Q: What does HSE06 hybrid DFT give for interstitial Li in Ge4SeS3 (P-1) (an ordered alloy)?
A: The nearest-neighbour Li–S distance, charge state +1 is 2.32 angstrom.